Computed values

With PBEsol + non-self-consistent spin-orbit coupling on rescaled r²SCAN geometries, we obtain for an isolated 1.12 nm thick (110) slab of Mo3Si [Pm-3n, cubic] (13 atomic layers thick, Si-terminated top and bottom, current in the [1-10] direction at 300 K) (remark: not checked against measurements) a G_ball/W of 6.07 G₀/nm, a ballistic conductance per unit area of 0.421 ×10¹⁵ S/m², a per-area ballistic conductance ratio (G/A)/(G/A)_bulk of 0.552 and a fraction of bulk conductivity at the same constant scattering time of 0.286.
With PBEsol on rescaled r²SCAN geometries, we obtain for an isolated 1.24 nm thick (010) slab of TiSi2 [Fddd, orthorhombic] (shortest axis: a, longest axis: c, atomic layers: 18, termination: Si on both faces (cut 0.72 Å above the next Ti layer), top-face adsorbate: ordered F, coverage: 4.9 atoms/nm², temperature: 300 K, transport direction: [10-1]) (remark: not checked against measurements) a ballistic electrical conductance per unit width with a rigid -0.2 eV shift of the Fermi level of 6.05 G₀/nm, a ballistic electrical conductance per unit width with a rigid -0.1 eV shift of the Fermi level of 5.84 G₀/nm, a ballistic electrical conductance per unit width with a rigid +0.1 eV shift of the Fermi level of 5.06 G₀/nm and a ballistic electrical conductance per unit width with a rigid +0.2 eV shift of the Fermi level of 4.69 G₀/nm.
Calculations on a free-standing 3.1 nm thick (110) film of PtAl [P213] (54 atomic layers, both faces Al-terminated and cut 0.65 Å above the next Al/Pt layer, 300 K, current along [001]) with RPBE on rescaled r²SCAN geometries (remark: not checked against measurements) yield a G_ball/W of 10.1 G₀/nm, a ballistic conductance per unit area of 0.250 ×10¹⁵ S/m², a per-area ballistic conductance ratio (G/A)/(G/A)_bulk of 1.08 and a fraction of bulk conductivity at the same constant scattering time of 0.826.
With RPBE on rescaled r²SCAN geometries, we obtain for an isolated 2.23 nm thick (0001) slab of Re [P63/mmc, hexagonal] (10-layer slab at 300 K, current in the [1-100] direction) (remark: not checked against measurements) a G_ball/W of 30.3 G₀/nm, a ballistic conductance per unit area of 1.04 ×10¹⁵ S/m², a per-area ballistic conductance ratio (G/A)/(G/A)_bulk of 0.947 and a fraction of bulk conductivity at the same constant scattering time of 0.932.
Calculations on an isolated 1.19 nm thick (101) slab of MoSi2 [I4/mmm, tetragonal] (12-atomic-layer slab, both surfaces Si-terminated, unrelaxed spacing of 0.99 Å to the subsurface Mo layer, ordered F adlayer (7.4 atoms/nm²) on the top surface, T = 300 K, transport along [010]) with PBEsol on rescaled r²SCAN geometries (remark: not checked against measurements) yield a ballistic electrical conductance per unit width with a rigid -0.2 eV shift of the Fermi level of 5.95 G₀/nm, a ballistic electrical conductance per unit width with a rigid -0.1 eV shift of the Fermi level of 5.53 G₀/nm, a ballistic electrical conductance per unit width with a rigid +0.1 eV shift of the Fermi level of 3.86 G₀/nm and a ballistic electrical conductance per unit width with a rigid +0.2 eV shift of the Fermi level of 3.21 G₀/nm.
Calculations on an isolated 3.1 nm thick (0001) slab of Al3Ir [P63/mmc, hexagonal] (24-atomic-layer slab, Al-terminated on both sides, unrelaxed spacing of 1.32 Å to the subsurface Al/Ir layer, T = 300 K, transport along [1-100]) with RPBE on rescaled r²SCAN geometries (remark: not checked against measurements) yield a G_ball/W of 12.2 G₀/nm, a ballistic conductance per unit area of 0.301 ×10¹⁵ S/m², a per-area ballistic conductance ratio (G/A)/(G/A)_bulk of 1.18, a fraction of bulk conductivity at the same constant scattering time of 1.24 and a majority-spin fraction of the ballistic conductance of 58 %.
With RPBE on rescaled r²SCAN geometries, we obtain for a free-standing 1.09 nm thick (112) film of NbP [I41md] (10 atomic layers, unlike faces with the top one Nb-terminated, with 3.4 N atoms/nm² adsorbed in an ordered layer on the top face, 300 K, current along [11-1]) (remark: not checked against measurements; functionals differ widely on its moments) a ballistic electrical conductance per unit width with a rigid -0.2 eV shift of the Fermi level of 1.54 G₀/nm, a ballistic electrical conductance per unit width with a rigid -0.1 eV shift of the Fermi level of 1.73 G₀/nm, a ballistic electrical conductance per unit width with a rigid +0.1 eV shift of the Fermi level of 2.80 G₀/nm and a ballistic electrical conductance per unit width with a rigid +0.2 eV shift of the Fermi level of 3.35 G₀/nm.
With PBEsol + non-self-consistent spin-orbit coupling on rescaled r²SCAN geometries, we obtain for a free-standing 5.12 nm thick (111) film of Ir [Fm-3m] (23 atomic layers, 300 K, current along [10-1]) (remark: not checked against measurements) a G_ball/W of 109 G₀/nm, a ballistic conductance per unit area of 1.66 ×10¹⁵ S/m², a per-area ballistic conductance ratio (G/A)/(G/A)_bulk of 0.855 and a fraction of bulk conductivity at the same constant scattering time of 0.733.
Calculations on an isolated 1.13 nm thick (111) slab of Pt [Fm-3m, cubic] (5 atomic layers thick, top surface covered by an ordered fluorine overlayer at 7.5 atoms nm⁻², T = 300 K, current ∥ [10-1]) with PBEsol (remark: not checked against measurements) yield a G_ball/W of 22.4 G₀/nm, a ballistic conductance per unit area of 1.53 ×10¹⁵ S/m², a per-area ballistic conductance ratio (G/A)/(G/A)_bulk of 0.718, a fraction of bulk conductivity at the same constant scattering time of 0.452 and a ballistic conductance normalized to the clean-film value in the same crystallographic direction of 0.778.
With r2SCAN, we obtain for an isolated 0.57 nm thick (001) slab of TaP [I41md, tetragonal] (4-atomic-layer asymmetric slab, ordered O adsorption on the Ta-terminated top side at 9 × 10¹⁴ atoms/cm², 300 K, conduction along the low-conductance in-plane <100> axis) (remark: not checked against measurements) a ballistic electrical conductance per unit width with a rigid -0.2 eV shift of the Fermi level of 2.88 G₀/nm, a ballistic electrical conductance per unit width with a rigid -0.1 eV shift of the Fermi level of 2.79 G₀/nm, a ballistic electrical conductance per unit width with a rigid +0.1 eV shift of the Fermi level of 2.95 G₀/nm and a ballistic electrical conductance per unit width with a rigid +0.2 eV shift of the Fermi level of 3.07 G₀/nm.
With RPBE on rescaled r²SCAN geometries, we obtain for a free-standing 1.19 nm thick (111) film of Ag [Fm-3m] (5 atomic layers, with 6.9 Cl atoms/nm² adsorbed in an ordered layer on the top face, 300 K, current along [1-21]) (remark: not checked against measurements; the adsorbed atoms are so close that they probably repel and overlap) a G_ball/W of 11.3 G₀/nm, a ballistic conductance per unit area of 0.719 ×10¹⁵ S/m², a per-area ballistic conductance ratio (G/A)/(G/A)_bulk of 0.867, a fraction of bulk conductivity at the same constant scattering time of 0.659 and a ballistic conductance normalized to the clean-film value in the same crystallographic direction of 0.850.
Calculations on a free-standing 0.45 nm thick (101) film of Al3Hf [I4/mmm] (D022 structure, 5 atomic layers, both faces Al-terminated and cut 0.90 Å above the next Al layer, 300 K, current along [1-1-1]) with PBEsol on rescaled r²SCAN geometries (remark: not checked against measurements) yield a G_ball/W of 4.32 G₀/nm, a ballistic conductance per unit area of 0.749 ×10¹⁵ S/m², a per-area ballistic conductance ratio (G/A)/(G/A)_bulk of 1.54 and a fraction of bulk conductivity at the same constant scattering time of 1.31.
Calculations on an isolated 0.8 nm thick (100) slab of CuAl2 [I4/mcm, tetragonal] (8-layer slab, Al-terminated on both sides, outermost Al–Al interlayer spacing 1.09 Å before relaxation, ordered O adlayer on the top surface at 3.5 atoms/nm², transport along [001] at 300 K) with r2SCAN (remark: not checked against measurements; partly reconstructed from the ideal cut) yield a ballistic electrical conductance per unit width with a rigid -0.2 eV shift of the Fermi level of 5.33 G₀/nm, a ballistic electrical conductance per unit width with a rigid -0.1 eV shift of the Fermi level of 4.67 G₀/nm, a ballistic electrical conductance per unit width with a rigid +0.1 eV shift of the Fermi level of 5.20 G₀/nm and a ballistic electrical conductance per unit width with a rigid +0.2 eV shift of the Fermi level of 5.03 G₀/nm.
With r2SCAN, we obtain for an isolated 1.82 nm thick (111) slab of OsAl [Pm-3m, cubic] (21 atomic layers thick, Al-terminated top and bottom, current in the [10-1] direction at 300 K) (remark: not checked against measurements) a ballistic electrical conductance per unit width with a rigid -0.2 eV shift of the Fermi level of 21.3 G₀/nm, a ballistic electrical conductance per unit width with a rigid -0.1 eV shift of the Fermi level of 20.6 G₀/nm, a ballistic electrical conductance per unit width with a rigid +0.1 eV shift of the Fermi level of 19.1 G₀/nm and a ballistic electrical conductance per unit width with a rigid +0.2 eV shift of the Fermi level of 17.8 G₀/nm.
With RPBE on rescaled r²SCAN geometries, we obtain for a free-standing 0.21 nm thick (110) film of AuAl2 [Fm-3m] (1 atomic layer, 300 K, current along [1-10]) (remark: not checked against measurements) a ballistic electrical conductance per unit width with a rigid -0.2 eV shift of the Fermi level of 3.64 G₀/nm, a ballistic electrical conductance per unit width with a rigid -0.1 eV shift of the Fermi level of 4.02 G₀/nm, a ballistic electrical conductance per unit width with a rigid +0.1 eV shift of the Fermi level of 4.65 G₀/nm and a ballistic electrical conductance per unit width with a rigid +0.2 eV shift of the Fermi level of 4.48 G₀/nm.
Calculations on a free-standing 0.39 nm thick (101) film of Ta2Si [I4/mcm] (6 atomic layers, both faces Ta-terminated and cut 0.34 Å above the next Si layer, 300 K, current along [1-1-1]) with PBEsol + non-self-consistent spin-orbit coupling on rescaled r²SCAN geometries (remark: not checked against measurements) yield a G_ball/W of 2.28 G₀/nm, a ballistic conductance per unit area of 0.454 ×10¹⁵ S/m², a per-area ballistic conductance ratio (G/A)/(G/A)_bulk of 1.54 and a fraction of bulk conductivity at the same constant scattering time of 1.14.